orthorhombic Mg4Zn3O7 (Imm2, No. 44)
functional: MACE-MPA-0+D3(BJ) (machine-learned potential)
G_VRH: 93.95 GPa
modulus of elasticity (Hill average): 238.1 GPa
Voigt-Reuss-Hill Poisson ratio ν_VRH: 0.267

rhombohedral Y3WHf3N8 (R-3m, No. 166)
functional: MACE-MPA-0 (machine-learned potential)
G_VRH: 121.2 GPa
modulus of elasticity (Hill average): 302.0 GPa
c11: 360.5 GPa
c12: 118.4 GPa
c13: 114.4 GPa
c33: 368.4 GPa

Mg4ZnSSe4 (P1)
functional: PET-MAD-S 1.6 (machine-learned potential)
G_VRH: 20.12 GPa
modulus of elasticity (Hill average): 53.49 GPa
ω_max(Γ) of the simulation cell: 329.9 cm-1
energy of mixing ΔE_mix (reference states: Zn5SSe4 and Mg5SSe4, both in space group I-4): 7.846 meV atom⁻¹
Voigt-Reuss-Hill Poisson ratio ν_VRH: 0.329
longitudinal wave velocity of the polycrystalline aggregate: 4.814 km s⁻¹

tetragonal ZnIn2S4 (P-42m, No. 111)
functional: PET-OMat-S (machine-learned potential)
G_VRH: 21.94 GPa
modulus of elasticity (Hill average): 55.82 GPa
c11: 60.00 GPa
c12: 31.84 GPa
c13: 32.46 GPa
c33: 53.85 GPa

K2Mg2AsSb (P4mm)
functional: PET-OMat-S (machine-learned potential)
G_VRH: 15.68 GPa
modulus of elasticity (Hill average): 38.49 GPa
c11: 55.92 GPa
c12: 7.92 GPa
c13: 13.15 GPa
c33: 34.55 GPa

rhombohedral Ba2SrV2O8 (R-3m, No. 166)
functional: PET-OMAD-S+D3(BJ) (machine-learned potential)
G_VRH: 37.13 GPa
modulus of elasticity (Hill average): 97.26 GPa
c11: 120.5 GPa
c12: 49.99 GPa
c13: 64.59 GPa
c33: 193.4 GPa

orthorhombic AgCu2GaS4 (Pmn2_1, No. 31)
functional: SevenNet-0 (machine-learned potential)
G_VRH: 15.50 GPa
modulus of elasticity (Hill average): 43.26 GPa
Voigt-Reuss-Hill Poisson ratio ν_VRH: 0.395
longitudinal wave velocity of the polycrystalline aggregate: 4.435 km s⁻¹
isotropic aggregate V_S: 1.847 km s⁻¹
elastic Debye temperature θ_D: 230.0 K

tetragonal SnC6Si (I-4, No. 82)
functional: PET-OMat-S (machine-learned potential)
G_VRH: 184.5 GPa
modulus of elasticity (Hill average): 442.0 GPa
c11: 480.8 GPa
c12: 122.5 GPa
c13: 166.8 GPa
c33: 335.4 GPa

tetragonal Ta8Pb (I4/mmm, No. 139)
functional: SevenNet-0 (machine-learned potential)
G_VRH: 23.20 GPa
modulus of elasticity (Hill average): 66.43 GPa
c11: 180.1 GPa
c12: 157.4 GPa
c13: 149.4 GPa
c33: 188.2 GPa

orthorhombic Mn2Fe4CoNi2Pd3 (Pmm2, No. 25)
functional: PET-OMat-S (machine-learned potential)
G_VRH: 55.79 GPa
modulus of elasticity (Hill average): 149.2 GPa
ω_max(Γ) of the simulation cell: 251.9 cm-1
energy of mixing ΔE_mix (reference states: Mn2Fe4CoNi5 and Mn2Fe4CoPd5, both in space group Pmm2): 8.047 meV atom⁻¹
Voigt-Reuss-Hill Poisson ratio ν_VRH: 0.337
longitudinal wave velocity of the polycrystalline aggregate: 5.068 km s⁻¹

TaNb2Mo3Co15Pt3 (P1)
functional: PET-OMat-S (machine-learned potential)
G_VRH: 117.8 GPa
modulus of elasticity (Hill average): 301.4 GPa
ω_max(Γ) of the simulation cell: 279.2 cm-1
energy of mixing ΔE_mix (reference states: TaMoCo5Pt and NbMoCo5Pt, both in space group P1): 0.082 meV atom⁻¹
Voigt-Reuss-Hill Poisson ratio ν_VRH: 0.279
longitudinal wave velocity of the polycrystalline aggregate: 5.717 km s⁻¹

monoclinic Pb2HgO2Cl2 (C2/m, No. 12)
functional: r²SCAN
G_VRH: 13.70 GPa
modulus of elasticity (Hill average): 35.88 GPa
Voigt-Reuss-Hill Poisson ratio ν_VRH: 0.309
longitudinal wave velocity of the polycrystalline aggregate: 2.548 km s⁻¹
isotropic aggregate V_S: 1.339 km s⁻¹
elastic Debye temperature θ_D: 158.4 K

tetragonal Cs2MnCl4Br2 (I4/mmm, No. 139)
functional: MACE-MPA-0 (machine-learned potential)
G_VRH: 4.82 GPa
modulus of elasticity (Hill average): 11.39 GPa
c11: 13.99 GPa
c12: 2.25 GPa
c13: 1.90 GPa
c33: 13.55 GPa

Zr2MoGe6 (C222)
functional: PET-OMAD-S (machine-learned potential)
G_VRH: 88.09 GPa
modulus of elasticity (Hill average): 215.2 GPa
Voigt-Reuss-Hill Poisson ratio ν_VRH: 0.222
longitudinal wave velocity of the polycrystalline aggregate: 5.572 km s⁻¹
isotropic aggregate V_S: 3.332 km s⁻¹
elastic Debye temperature θ_D: 430.3 K

CuBiSe2 (Pnma)
functional: GGA-PBEsol
G_VRH: 19.50 GPa
modulus of elasticity (Hill average): 52.07 GPa
Voigt-Reuss-Hill Poisson ratio ν_VRH: 0.335

orthorhombic HfZr2Ti2N5 (Immm, No. 71)
functional: PET-OMat-S (machine-learned potential)
G_VRH: 134.8 GPa
modulus of elasticity (Hill average): 343.0 GPa
Voigt-Reuss-Hill Poisson ratio ν_VRH: 0.273
longitudinal wave velocity of the polycrystalline aggregate: 7.406 km s⁻¹
isotropic aggregate V_S: 4.141 km s⁻¹
elastic Debye temperature θ_D: 614.7 K

tetragonal Sc2NiAl4Ge2 (I4/mmm, No. 139)
functional: PET-OMat-S (machine-learned potential)
G_VRH: 52.14 GPa
modulus of elasticity (Hill average): 131.2 GPa
c11: 157.8 GPa
c12: 51.08 GPa
c13: 54.44 GPa
c33: 181.8 GPa

tetragonal FeCoNi8 (P4/m, No. 83)
functional: EAM (force field)
G_VRH: 76.95 GPa
modulus of elasticity (Hill average): 200.9 GPa
ω_max(Γ) of the simulation cell: 316.6 cm-1
energy of mixing ΔE_mix (reference states: CoNi4 and FeNi4, both in space group I4/m): -0.218 meV atom⁻¹
Voigt-Reuss-Hill Poisson ratio ν_VRH: 0.305
longitudinal wave velocity of the polycrystalline aggregate: 5.576 km s⁻¹

triclinic Pt8SeS7 (P1, No. 1)
functional: PET-OMat-S (machine-learned potential)
G_VRH: 48.78 GPa
modulus of elasticity (Hill average): 131.0 GPa
ω_max(Γ) of the simulation cell: 411.4 cm-1
energy of mixing ΔE_mix (reference states: PtS and PtSe, both in space group P42/m): 5.484 meV atom⁻¹
Voigt-Reuss-Hill Poisson ratio ν_VRH: 0.342
longitudinal wave velocity of the polycrystalline aggregate: 4.334 km s⁻¹

orthorhombic InGaPAs (P222_1, No. 17)
functional: r²SCAN
G_VRH: 39.93 GPa
modulus of elasticity (Hill average): 100.7 GPa
Voigt-Reuss-Hill Poisson ratio ν_VRH: 0.261
theoretical Vickers hardness (H_v, empirical model): 6.029 GPa
longitudinal wave velocity of the polycrystalline aggregate: 4.976 km s⁻¹
isotropic aggregate V_S: 2.829 km s⁻¹

tetragonal Sc4RuZn (P4/mmm, No. 123)
functional: GGA-PBEsol
G_VRH: 44.70 GPa
modulus of elasticity (Hill average): 112.8 GPa
c11: 158.6 GPa
c12: 46.02 GPa
c13: 54.20 GPa
c33: 97.54 GPa

Ti4Fe2Ir4Pd2ZnGa3 (Fmm2)
functional: MACE-MPA-0 (machine-learned potential)
G_VRH: 55.03 GPa
modulus of elasticity (Hill average): 150.2 GPa
ω_max(Γ) of the simulation cell: 264.6 cm-1
energy of mixing ΔE_mix (reference states: Ti2FeIr2PdZn2 and Ti2FeIr2PdGa2, both in space group P-4m2): -4.126 meV atom⁻¹
Voigt-Reuss-Hill Poisson ratio ν_VRH: 0.365
longitudinal wave velocity of the polycrystalline aggregate: 4.755 km s⁻¹

TiNb3Al12 (Im-3m)
functional: MACE-MPA-0 (machine-learned potential)
G_VRH: 45.51 GPa
modulus of elasticity (Hill average): 121.1 GPa
ω_max(Γ) of the simulation cell: 363.9 cm-1
energy of mixing ΔE_mix (reference states: TiAl3 and NbAl3, both in space group Pm-3m): -7.584 meV atom⁻¹
Voigt-Reuss-Hill Poisson ratio ν_VRH: 0.331
longitudinal wave velocity of the polycrystalline aggregate: 6.489 km s⁻¹

trigonal CsTlZn2Sb2 (P-3m1, No. 164)
functional: GGA-PBEsol
G_VRH: 17.15 GPa
modulus of elasticity (Hill average): 43.35 GPa
c11: 74.66 GPa
c12: 30.20 GPa
c13: 16.78 GPa